{"formula": "lithium iridium phosphide (LiIrP2)", "sg": "P63/mmc, hexagonal", "xc": "DFT-r2SCAN", "formation energy per atom [eV atom⁻¹]": -0.6}